Calculated properties

Q: What does PBEsol (partly with r2SCAN force constants) + T-matrix and Boltzmann transport give for nitrogen in an interstitial position (N$_{i}$) in zincblende GeSi (F$\bar{4}$3m, cubic) (ordered host, 1×10²⁰ defects per cm³ in charge state +1, excluding free-carrier scattering) (remark: the same calculation in r2SCAN missed its lab check on dopants that give free carriers; rough, as its electronic state depends on the k-points; the real, disordered material conducts heat much less well; rough, as an atom is too loosely held to be harmonic; the force constants are rough)?
A: The lattice thermal conductivity reduction at room temperature is 68 % and the Δ(1/κ) at room temperature is 19 m K/kW.

Task: estimate the r2SCAN ΔSCF on r2SCAN+rVV10 geometries result for an O atom (bonded to H and C, and to Hf of the surface) of intact adsorbed EtOH on hydroxylated m-HfO$_{2}$($\bar{1}$11) surface with terminal OH, bridging OH and H$_{2}$O coverages of 2.3, 2.3 and 2.3 nm⁻² (coverage = 0.76/nm2) (remark: its lab check passed, but had no case like this).
Answer: O 1s core-level binding energy (CLBE, from the surface's pre-adsorption vacuum level, aligned to one measured peak) 538.39 eV, binding energy offset of the oxygen 1s photoemission peak from the substrate's own peak 3.65 eV, O 1s initial-state shift vs. the substrate line 2.25 eV and final-state (screening) contribution to the O 1s binding energy shift from the substrate line 1.40 eV

Q: What does B3LYP-D4/C-PCM give for the aqueous cleavage of the Si-O bond of SiH3-OSiH3 (a cluster model of hydrogen silsesquioxane) by OH⁻ (3 further explicit waters, etchant at 1 mol/L, associative path) (remark: this method missed its lab check)?
A: The free energy rise between the two structures that determine the ωB97M-V barrier (25 °C) is 43.7 kJ mol⁻¹.

Task: estimate the HSE06 on r2SCAN geometries result for an O atom (bonded to 1 In, 1 Ga and 2 Zn at 1.86 to 2.40 Å) in amorphous indium gallium zinc oxide with an atomic ratio of In:Ga:Zn = 1:1:4 (defect-free quenched configuration #6) (remark: such values missed their lab check; a learned potential made the glass).
Answer: ¹⁷O C_Q -3.45 MHz

Q: What does r2SCAN give for Zr on Si's site in Ni3Si (Pm-3m) (remark: not checked against measurements)?
A: The solution energy of Zr relative to bulk Zr and bulk Si is 0.88 eV.

Task: estimate the ωB97M-V/C-PCM//B3LYP-D4 result for neutral Si–O bond hydrolysis in SiF$_{3}$–OSi(OH)$_{3}$ (SiO$_{2}$ cluster model) in water (in neat water with 4 additional explicit waters, associative route) (remark: this method missed its lab check; the vibrations don't confirm a saddle).
Answer: activation free energy from the separated reactants to the first transition state (Si–O bond formation) at 25 °C 27.7 kJ mol⁻¹

Task: estimate the DD-PBE0 on HSE06 geometries result for Ni on Hf's site in HfSiO4 (I41/amd) (charge -2, spin 1, about C2v symmetry, nucleus: Si with 4 O at 1.61 to 1.64 Å, 3.71 Å from the atom with the most spin, mean of 2 alike).
Answer: net spin within the atom's Voronoi cell 0.001 electrons

Q: What does r2SCAN give for a periodically ordered alloy containing 1 N_P per 8 P lattice sites in InP (F$\bar{4}$3m, cubic) (charge-neutral In$_{8}$P$_{7}$N cell with F$\bar{4}$3m symmetry, sheared on the (111) plane in the [11$\bar{2}$] direction, remaining stresses relaxed to zero)?
A: The strain energy at 21% shear strain is 69.8 meV/atom, the strain energy at 24.5% shear strain is 90.6 meV/atom, the strain energy at 28% shear strain is 112.8 meV/atom, the strain energy at 31.5% shear strain is 136.1 meV/atom, the strain energy at 33.2% shear strain is 147.7 meV/atom and the strain energy at 35% shear strain is 158.7 meV/atom.

Q: What does LAK with a full core hole on r2SCAN geometries give for an O atom (neighbours Ga at 1.92 Å (which has 5 O), Zn at 1.98 Å (5 O), Zn at 1.98 Å (4 O), Ga at 2.14 Å (4 O); 2.7 Å from the defect) at an O vacancy (charge 0; the missing O was bonded to 1 In, 1 Ga and 2 Zn; nearest metals Ga at 1.7 Å, In at 1.9 Å, Zn at 2.0 Å, Zn at 2.6 Å and Ga at 2.8 Å) in amorphous indium gallium zinc oxide with an atomic ratio of In:Ga:Zn = 2:1:3 (1 eV broadening, energies calibrated against the measured ZnO peak) (remark: not checked against measurements; a learned potential made the glass; it may ionize in a larger cell)?
A: The oxygen K-edge photoabsorption cross section at peak 1 of 3 is 0.98 Mb, the O K-edge XAS intensity at the top of peak 2 of 3 (as a cross section) is 0.78 Mb and the σ$_{peak}$ (O K-edge XAS, peak 3 of 3) is 0.81 Mb.

Task: estimate the r2SCAN result for the silicon-aluminum pair (SiY–AlY) in cubic Y$_{2}$O$_{3}$ (Ia$\bar{3}$, cubic) (charge -1, on the Y site with 6 O at 2.28 Å and the Y site with 6 O at 2.25 to 2.33 Å, atom: Si with 3 O at 1.73 to 1.81 Å, part of the defect).
Answer: ground-state q$_{Bader}$(Si) 1.74 e

Task: estimate the optB86b-vdW on r2SCAN geometries result for Sb migration by the vacancy mechanism in TaSi2 (P6222) (on Si's site, paired with a vacancy of Si) (remark: the same calculation in r2SCAN missed its lab check).
Answer: diffusion activation energy at constant vacancy concentration 0.47 eV

Q: What does r2SCAN+rVV10 on r2SCAN geometries give for an extra Sn atom in amorphous SiBCN with 8% H (Fermi level at mid-gap) (remark: not checked against measurements; the glass is a bond-switching model; no lower charge was tried; the guest binds to a flaw of the glass in some cells)?
A: The q of the most stable charge state is 0.00 e.

Task: estimate the r2SCAN result for an O atom (bonded to 3 In; 3.63 Å from the defect) at an O vacancy holding two H (charge +2; as one H on metal and a hydroxyl; the missing O was bonded to 2 In and 1 Zn; nearest metals Zn at 1.9 Å, In at 2.3 Å, In at 2.5 Å, Zn at 2.7 Å and In at 3.4 Å) in a-In-Zn-O (cation ratio In:Zn = 5:1) (remark: not checked against measurements; a learned potential made the glass; without the cell's charged background, about 0.2 eV higher per unit of positive charge; with the core hole its sign may differ).
Answer: initial-state O 1s binding energy relative to the average for oxygen in the defect-free film 0.27 eV and initial-state oxygen 1s core-electron binding energy minus that of the same atom without the defect 0.23 eV

Task: estimate the PBEsol on r2SCAN geometries result for indium diffusion via vacancies in hexagonal TaB$_{2}$ (P6/mmm, hexagonal) (substitutional on the Ta site, paired with V_Ta) (remark: the same calculation in r2SCAN missed its lab check).
Answer: diffusion activation energy at constant vacancy concentration 5.76 eV

Task: estimate the optB88-vdW//rev-vdW-DF2 result for the reaction Ru(CH3)Cp(CO)2* → Ru(CH2)Cp(CO)2* + H* on Ru(0001) precovered with 7.5 CO per nm² (lateral cell area: 1.59 nm²) (remark: the same calculation in rev-vdW-DF2 missed its lab check on clean surfaces' barriers).
Answer: forward activation barrier from the adsorbed reactant 0.51 eV, transition-state energy relative to the gas-phase reactant -1.72 eV and change in transition-state energy from the clean surface, with both energies relative to the gas 0.53 eV

Q: What does TASK on r2SCAN+rVV10 geometries give for a wurtzite Al$_{0.67}$Sc$_{0.33}$N(0001) thin-film capacitor with its top and bottom Mo(110) electrodes shorted together (8 cation planes thick, ordered alloy with zigzag chains of the rarer cation, bcc Mo strained to fit the film, single domain, with 1/3 F added for each outermost cation at its top interface, polarized away from the top interface) (remark: the same calculation in HSE06 missed its lab check; an interface reacted)?
A: The Φ$_{n}$ (P pointing away from the interface) is 1.43 eV, the n-type Schottky barrier with polarisation pointing towards the interface is 1.75 eV, the hole Schottky barrier height with polarization pointing away from the interface is 2.46 eV and the hole barrier Φ$_{h}$ at the interface with positive bound polarization charge is 2.15 eV.

Q: What does r2SCAN+rVV10 on rescaled r2SCAN geometries give for oxygen in an interstitial position (O$_{i}$) in cubic NiSi$_{2}$ (Fm$\bar{3}$m, cubic) (most favorable position, O surrounded by 2 Si and 1 Ni atoms, supplied by H$_{2}$O decomposition with H$_{2}$ evolution) (remark: not checked against measurements)?
A: The energy of solution ΔE$_{sol}$ (ZPE not included) is 1.42 eV and the zero-point-corrected dissolution energy (zero-point term from r²SCAN) is 1.21 eV.

Task: estimate the HSE06 result for a platinum-for-aluminum substitution (PtAl) in tetragonal GaAlSb$_{2}$ (P$\bar{4}$m2, tetragonal) (alloy with an ordered atomic arrangement) (remark: a charge may not be stable).
Answer: upper limit of the stable charge-state range 1 e and lowest stable defect charge state -2 e

Task: estimate the r2SCAN+rVV10 result for single-layer α-In$_{2}$Se$_{3}$-structured Ga$_{2}$SSe$_{2}$ with atomic planes Se/Ga/S/Ga/Se from the bottom up (in a form that is polar, but stacked as AbBaC, on its own relaxed lattice) (remark: not checked against measurements).
Answer: energy measured from that of the polar configuration 12.16 meV per 5-atom cell

Task: estimate the r2SCAN+rVV10 result for a bilayer of GaSe-type In2SeTe (Se-In-In-Te from the bottom) in AbbA CaaC stacking (site letters run upward through the stack, cations lowercase and anions uppercase) (remark: not checked against measurements).
Answer: valence-band maximum (VBM) energy referenced to the upper vacuum level, at a fraction 0.15 of the path from Γ to K -5.355 eV, fraction of the VBM state localized on layer 1 from the bottom 60 %, fraction of the VBM state localized on layer 2 from the bottom 40 %, energy of the conduction band bottom at the zone centre with the top-side vacuum level set to zero -4.135 eV, share of the CBM partial charge density in layer 1 from the bottom 35 % and share of the CBM partial charge density in layer 2 from the bottom 65 %

Q: What does r2SCAN with a full core hole give for an O atom (neighbours Ga at 1.79 Å (which has 4 O), Ga at 1.95 Å (5 O), Zn at 1.97 Å (4 O)) in amorphous indium gallium zinc oxide with an atomic ratio of In:Ga:Zn = 1:4:1 (quenched, defect-free, sample ID 6, 1 eV broadening applied, energy calibrant: measured ZnO peak) (remark: such values missed their lab check; a learned potential made the glass)?
A: The oxygen K-edge XAS onset (0.25 Mb cross-section threshold) is 532.35 eV, the spectral centroid E$_{c}$ of the oxygen K-edge absorption in the range 528 to 548 eV is 538.89 eV, the O K-edge XANES peak energy (peak 1 of 4) is 533.7 eV, the O K-edge XAS peak position (peak 2 of 4) is 537.3 eV, the energy of the 3rd of 4 peaks in the O K-edge XAS spectrum is 539.4 eV and the X-ray absorption peak energy E$_{p}$ (O K edge, 4th of 4 peaks) is 542.3 eV.

Task: estimate the optB88-vdW//rev-vdW-DF2 result for AlH2(Me-amd) adsorbed on Al-terminated RuAl(100) (Me-amd: N,N'-dimethylacetamidinate) (remark: the same calculation in rev-vdW-DF2 missed its lab check on binding energies).
Answer: Gibbs free energy change on adsorption (harmonic) at 400 °C and 10 Pa -0.29 eV

Task: estimate the r2SCAN result for the recoil ejection of H from the surface of copper (111) (clean starting surface, added hydrogen coverage 27.3 nm⁻²) (hydrogen at the very top of the slab, attached through 3 H–Cu bonds, recoiling perpendicularly outward, 0 K, 0.66 nm² cell) (remark: this method missed its lab check on differences between elements' cohesive energies).
Answer: energy to remove a neutral H atom to infinity without relaxation 2.51 eV

Q: What does BEEF-vdW on rev-vdW-DF2 geometries give for an ordered monolayer of the thiol C6HF5S (R-SH → RS* + ½ H2, R = pentafluorophenyl) on bare (110)-oriented tungsten surface (3.54 molecules/nm², 2 per cell) (remark: not checked against measurements; a packing with broken molecules is lower, so the layer may not last)?
A: The grafting energy per molecule from the vapour onto the ungrafted surface (favourable when negative) is -2.38 eV.

Task: estimate the r2SCAN result for cubic Al$_{3}$Sc (Pm$\bar{3}$m, cubic) (L1_2 structure, uniaxial compression along [100], all other stress components relaxed).
Answer: minimum Christoffel stiffness over all directions and polarizations (11% strain in compression) 9.3 GPa

Task: estimate the LAK on r2SCAN geometries result for a Ga atom (bonded to 5 O; 3.73 Å from the defect) at interstitial H (charge -1; as a hydroxyl; nearest metals Ga at 2.4 Å, In at 2.6 Å, Ga at 2.7 Å, Ga at 2.8 Å and Ga at 3.1 Å) in a-In-Ga-O (cation ratio In:Ga = 1:2) (remark: such values missed their lab check; a learned potential made the glass; metals trap two of the electrons, and in HSE06 such forms are almost never as stable as charge +1; includes a lasting rearrangement of the glass).
Answer: ⁷¹Ga QCC (C_Q) -7.6 MHz

Task: estimate the RPBE result for Mn diffusion along the coincidence-site-lattice interface between Cu(111) and Al-terminated α-Al$_{2}$O$_{3}$(0001) (13:4 coincidence cell, rotation angle 13.9°, Al$_{2}$O$_{3}$ strained by -4.2% and -4.2%) (remark: the same calculation in r2SCAN missed its lab check; an idealized interface; the cell's two interfaces act on each other across the thin layer).
Answer: ΔE$_{sub}$ of Mn relative to the most stable Mn state there 0.07 eV and interstitial or interstitialcy Mn defect energy, with the most stable Mn state there as zero 0.70 eV

Q: What does rev-vdW-DF2 give for the reaction SiClI* → SiI* + Cl* on Si/Ti-terminated Ti5Si3(0001) (remark: not checked against measurements; the program warned about an electronic state)?
A: The ΔE$_{rxn}$ (species adsorbed separately) is -0.95 eV.

Q: What does HISS give for an O vacancy near the interface of SiO2 on Si3N4 (model 2) (5.4 Å into the amorphous SiO2 from interface 1, at a site bonded to 2 Si, Fermi level at the VBM of amorphous Si3N4, against O2 molecules) (remark: one site in one model; not checked against measurements)?
A: The E$_{f}$ (q = 0) is 5.60 eV.

Task: estimate the PBEsol on rescaled r2SCAN geometries result for decohesion between adjacent (110) planes in cubic ScN (Fm$\bar{3}$m, cubic) (both surfaces Sc–N terminated, initial interplanar distance 1.59 Å at the cleavage plane) (remark: not checked against measurements).
Answer: ideal work of separation to form two surfaces relaxed with (1×1) periodicity 5.80 J m⁻², sum of the unrelaxed surface energies of the two cleavage faces (γ$_{1}$ + γ$_{2}$) 6.46 J m⁻² and σ$_{max}$ of the rigid traction–separation curve (estimated at the r²SCAN peak position) 41.3 GPa

Q: What does LDA give for Mg/Ta co-substituted Pca2₁ ZrO$_{2}$ (Mg on 6.25% of cation sites, Ta on 12.5% of cation sites) (zero stress, one Zr$_{26}$Ta$_{4}$Mg$_{2}$O$_{64}$ SQS supercell, coherent switching path through the t-phase) (remark: not checked against measurements)?
A: The ferroelectric switching energy barrier is 36.4 meV per formula unit, the reaction energy of polarization switching, E$_{final}$ − E$_{initial}$, without dopant rearrangement is -5.6 meV per formula unit and the P$_{s}$ = ΔP/2 along the c axis is 55.4 μC/cm2.

Task: estimate the HISS result for Zn-on-Al substitutional defect near the amorphous Al$_{2}$O$_{3}$/amorphous InGaZnO$_{4}$ heterointerface (2.0 Å from interface 2 in a-Al$_{2}$O$_{3}$, coordinated by 4 O) (remark: one site in one model; a metastable level in HSE06; the same calculation in HSE06 missed its lab check).
Answer: 0/-1 trap level above the valence band edge of amorphous InGaZnO$_{4}$ 1.42 eV